DFT results

We ran B2GP-PLYP-D3(BJ)//ωB97X-D3(BJ) on the loss of NC4H8 from AlCl2(NC4H8) to give AlCl2 in the gas phase (ligand: pyrrolidino) (remark: not checked against measurements) and found that its 0 K bond dissociation energy is 3.98 eV.